Calculated properties

HSE06 gives the point defect Va(Al) in theta-aluminium oxide (space group C2/m, monoclinic) (on Al bonded to 4 O at 1.77 Å on average, magnetization 1 μB per cell at charge -2 and 0 μB per cell at charge -3) (remark: an unsure charge correction) a triple acceptor level (-2/-3) above Ev of 2.41 eV and a triple acceptor level (-2/-3) below Ec of 4.17 eV.

r²SCAN with HSE06 band edges gives the point defect Zn(Al) in Al3InP4 (space group P-43m, cubic) (ordered alloy) (remark: a charge may not be stable; the host's gap may be too narrow; this method missed its lab check) a donor level (+1/0) above Ev of 0.18 eV and a donor ionization energy (+1/0) of 2.22 eV.

HISS gives the point defect Pd(Zr) in m-zirconium oxide (net spin moment: 0 μB for charge 0, 1 μB for charge -1) (remark: this method missed its lab check) an acceptor ionization energy (0/-1) of 2.59 eV and an acceptor level (0/-1) below Ec of 3.54 eV.

r²SCAN+rVV10 on r²SCAN geometries gives one excess Au atom in organosilicate low-k dielectric (SiCOH) with 1/4 of bridges as CH2 (energetically preferred site of each cell, arithmetic mean over cells) (remark: not checked against measurements; the glass is a bond-switching model; inside a band) a transition level (+3/+1) above Ev of -0.46 eV.

HSE06 gives the point defect Bi(In) in indium(III) phosphide (energetically preferred configuration in each charge state) a donor level (+1/0) above Ev of 0.74 eV, a dε(+1/0)/dP, referenced to the VBM of 14 meV/GPa and a linear pressure coefficient of E_CBM − ε(+1/0) of 75 meV/GPa.

DD-RSH-CAM predicts that the point defect Au(In) in Al3InAs4 (space group P-43m, cubic) (ordered alloy) (remark: spin-orbit coupling matters here, and is left out; less sure for a partly filled d or f shell; a lower state may be missing) has a donor level (+1/0) above Ev of 0.36 eV, a donor ionization energy (+1/0) of 1.90 eV, an acceptor ionization energy (0/-1) of 0.69 eV and an acceptor level (0/-1) below Ec of 1.57 eV.

HSE06 predicts that the point defect Ga(Ge) in Ge4SeS3 (space group P-1, triclinic) (alloy with ordered site occupancy, 2i crystallographic site with 3 adjacent sulfur atoms, 2.44 Å away on average) (remark: a charge may not be stable; not checked against measurements) has a donor level (+1/0) above Ev of 0.35 eV, a donor ionization energy (+1/0) of 1.29 eV, an acceptor ionization energy (0/-1) of 0.56 eV and an acceptor level (0/-1) below Ec of 1.08 eV.

HSE06 predicts that the (Li(Al)–Li(Al)) defect complex in aluminum nitride (energetically preferred configuration in each charge state) (remark: the spin is unsure; the pair may not be bound; its two charges lie on unlike sites or axes; not checked against measurements) has a double acceptor level (-1/-2) above Ev of 1.71 eV, a dε(-1/-2)/dP, referenced to the VBM of -8 meV/GPa and a linear pressure coefficient of E_CBM − ε(-1/-2) of 51 meV/GPa.

HSE06 predicts that Ga on Si's site in 3C-SiC (space group F-43m) (net spin 1 μB at charge 0 and 0 μB at charge -1) has an acceptor ionization energy (0/-1) of 0.29 eV and an acceptor level (0/-1) below Ec of 1.94 eV. In the lab, SiC (3C, F-43m) shows a defect level above the valence band of 343 meV (for Ga, acceptor, photoluminescence) and a defect level above the valence band of 0.344 eV (for Ga, 300 K, acceptor).

HSE06 predicts that the point defect Ir(Be) in wurtzite beryllia (space group P63mc, hexagonal) (remark: spin-orbit coupling matters here, and is left out; less sure for a partly filled d or f shell; the host's gap may be too narrow) has a triple donor level (+3/+2) above Ev of 0.84 eV, a triple donor level (+3/+2) below Ec of 8.72 eV, a double donor level (+2/+1) above Ev of 2.18 eV, a double donor level (+2/+1) below Ec of 7.39 eV, a donor level (+1/0) above Ev of 3.97 eV and a donor ionization energy (+1/0) of 5.59 eV.

HSE06 gives the (Nb(Hf)–Si(Hf)) defect complex in m-hafnium dioxide (net spin moment: 1 μB for charge -2, 2 μB for charge -3) (remark: may be a broken-symmetry spin state; the pair isn't bound at some charges) a triple acceptor level (-2/-3) above Ev of 5.23 eV and a triple acceptor level (-2/-3) below Ec of 0.49 eV.

r²SCAN+rVV10 with HSE06 band edges + a hydrogenic model with r²SCAN's band mass gives the point defect K(i) in gallium antimonide (remark: an unsure finite-size correction; a lower state may be missing; spin-orbit coupling matters here, and is left out) a donor level (+1/0) above Ev of 0.88 eV and a donor ionization energy (+1/0) of 0.00 eV.

DD-r²SCAN predicts that the (Zn(Ga)–Va(Ga)) defect complex in gallium(III) arsenide (net spin moment: 1 μB for charge -1, 0 μB for charge -2) (remark: the same atoms are lower as another defect; the spin is unsure; the pair isn't bound at some charges) has a double acceptor level (-1/-2) above Ev of 0.53 eV and a double acceptor level (-1/-2) below Ec of 0.82 eV.

G0W0 from r²SCAN + r²SCAN+rVV10 relaxation energies gives the point defect Ni(i) in Al2SbAs (space group P-4m2, tetragonal) (ordered alloy) (remark: a lower state may be missing; spin-orbit coupling matters here, and is left out; less sure for a partly filled d or f shell; not converged with the cell's size; not checked against measurements) a donor level (+1/0) above Ev of 0.45 eV.

r²SCAN with HSE06 band edges predicts that the point defect W(i) in silicon carbodiimide nitride (space group Aea2, orthorhombic) (remark: a lower state may be missing; spin-orbit coupling matters here, and is left out; less sure for a partly filled d or f shell; an unsure finite-size correction; the host's gap may be too narrow) has a double donor level (+2/+1) above Ev of 1.10 eV and a double donor level (+2/+1) below Ec of 4.67 eV.

HSE06 predicts that Re on Mg's site in MgZn3Se4 (space group P-43m) (an ordered alloy) (remark: spin-orbit coupling matters here, and is left out; less sure for a partly filled d or f shell; the host's gap may be too narrow) has a double donor level (+2/+1) above Ev of 0.70 eV, a double donor level (+2/+1) below Ec of 1.94 eV, a donor level (+1/0) above Ev of 1.66 eV and a donor ionization energy (+1/0) of 0.98 eV.

HSE06 gives the (F(O)–Ti(Mg)) defect complex in magnesia (energetically preferred configuration in each charge state) (remark: not checked against measurements) a donor level (+1/0) above Ev of 6.23 eV, a dε(+1/0)/dP, referenced to the VBM of 17 meV/GPa and a linear pressure coefficient of E_CBM − ε(+1/0) of 47 meV/GPa.

r²SCAN with HSE06 band edges predicts that Ru on Ga's site in luzonite Ga3AlAs4 (space group P-43m) (an ordered alloy) (remark: less sure for a partly filled d or f shell) has a donor level (+1/0) above Ev of 0.79 eV, a donor ionization energy (+1/0) of 0.88 eV, an acceptor ionization energy (0/-1) of 1.20 eV and an acceptor level (0/-1) below Ec of 0.47 eV.

HSE06 gives the point defect Ni(Nb) in B-niobia (space group C2/c, monoclinic) (remark: less sure for a partly filled d or f shell; the host's gap is unsure; this method missed its lab check) a transition level (+3/+1) above Ev of 1.11 eV, a transition level (+3/+1) below Ec of 2.97 eV, a transition level (+1/-2) above Ev of 1.56 eV, a transition level (+1/-2) below Ec of 2.52 eV, a triple acceptor level (-2/-3) above Ev of 1.61 eV and a triple acceptor level (-2/-3) below Ec of 2.47 eV.

HSE06 predicts that the point defect Ca(As) in α-arsenic(III) telluride (Wyckoff position 4i, 3-fold coordinated by Te, average bond length 2.67 Å) (remark: spin-orbit coupling matters here, and is left out; a charge may not be stable; this method missed its lab check) has a transition level (+1/-1) above Ev of 0.03 eV and a transition level (+1/-1) below Ec of 0.70 eV.

HSE06 predicts that the point defect Na(Zn) in zinc-blende ZnS (remark: may be too deep; may be too shallow; the host's gap may be too narrow; not checked against measurements) has an acceptor ionization energy (0/-1) of 0.36 eV and an acceptor level (0/-1) below Ec of 3.02 eV. In the lab, ZnS (phase not stated) shows a defect level above the valence band of 190 meV (for Na, acceptor).

r²SCAN with HSE06 band edges predicts that Mn on Ce's site in ceria (CeO2) (space group Fm-3m) (remark: less sure for a partly filled d or f shell; r2SCAN misplaces the host's 4f levels; the host's gap may be too narrow; this method missed its lab check) has a transition level (+1/-1) above Ev of 1.52 eV and a transition level (+1/-1) below Ec of 2.10 eV.

DD-RSH-CAM predicts that Sb on Ga's site in GaAl3P4 (space group P-43m) (an ordered alloy) has a double donor level (+2/+1) above Ev of 1.32 eV, a double donor level (+2/+1) below Ec of 1.14 eV, a donor level (+1/0) above Ev of 1.72 eV and a donor ionization energy (+1/0) of 0.74 eV.

HSE06 predicts that the (Zn(Cu)–H(i)) defect complex in cuprite (dicopper oxide) (energetically preferred configuration in each charge state) (remark: one charge would lose its carrier to a band; not checked against measurements) has an acceptor ionization energy (0/-1) of 2.14 eV, a dε(0/-1)/dP, referenced to the VBM of -46 meV/GPa and a linear pressure coefficient of E_CBM − ε(0/-1) of 69 meV/GPa.